Computed values

| Compound | Case | Functional | Remark | Result |
|---|---|---|---|---|
| Mg at the (11-22)[1-100] symmetric tilt grain boundary in hcp Ru | substituting on the most compressed Ru site, one solute atom per 0.95 nm² | r²SCAN | this method missed its lab check | segregation energy from a substitutional site in bulk Ru (negative if bound) -0.16 eV |
| V at the coincidence-site-lattice interface Ru(0001)/β-Si3N4(0001) | solute on an Ru site, 3.0 Å from the interface, 1.58 nm²/solute, 25:3 matched surface cells, rotated 30°, Si3N4 strained by 2.6%/2.6% | r²SCAN | not checked against measurements; an idealized interface, with no sites tried inside the Si3N4 | segregation energy from a substitutional site in bulk Ru (negative if bound) -0.42 eV |
| Si at the coincidence interface of Ru(0001) with Ti(0001) | substituting on the most compressed Ru site, one solute atom per 1.01 nm², matched at 16:13 surface cells, rotated by 13.9°, Ti strained by 2.2% and 2.2% | r²SCAN | not checked against measurements; an idealized interface, with no sites tried inside the Ti; a lower structure may exist | segregation energy from a substitutional site in bulk Ru (negative if bound) -0.18 eV |
| Cr at the Ru(0001)/Ta-terminated WC-type TaN(0001) coincidence interface | A = 1.01 nm² per solute, coincidence lattice of 16:13 surface meshes, azimuthal rotation 13.9°, TaN strained by 2.2% and 2.2% | r²SCAN | not checked against measurements; an idealized interface, with no sites tried inside the TaN | segregation energy from a substitutional site in bulk Ru (negative if bound) (most stable site) -0.08 eV |
| F at the coincidence interface of Ru(0001) with N-terminated TiN(111) | substituting for Ru 0.6 Å from the interface plane, one solute atom per 1.01 nm², matched at 16:13 surface cells, rotated by 13.9°, TiN strained by 0.3% and 0.3% | r²SCAN | not checked against measurements; an idealized interface, with no sites tried inside the TiN | segregation energy from a substitutional site in bulk Ru (negative if bound) -2.03 eV |